Computed values

crystal, space group, case, theory, result, lab value
MnGaGe, P4/nmm, -, r²SCAN, DOS within ~0.2 eV of E_F 0.507 states/eV per atom; spin polarization around the Fermi energy -24.03 %; largest atomic spin magnetic moment 3.317 Bohr magnetons, "ordered moment 1.66 μB (Cu2Sb type, for Mn, M(I) site)"
ordered BiSI₀.₇₅Cl₀.₂₅, Cm, on the lattice of Bi4Se4I3Cl, HSE06+D3(BJ), theoretical minimum direct band gap 2.455 eV, -
CoCuGa₂, I4̄m2, -, r²SCAN, a 3.528 Å; lattice constant c 7.933 Å; D_calc 8.807 g cm⁻³; mean nearest-neighbour distance 2.495 Å, -
ordered MgS₀.₂₅Se₀.₅Te₀.₂₅, Pmm2, -, WC, E_form -1.2 eV/atom, -